First-principles data

crystal & symmetry & method & volume [Å³/atom] \\
\hline
AgCu & P4/nmm & EAM (force field) & 14.8 \\
Pb$_2$SSe & P4/mmm & PBE & 28.6 \\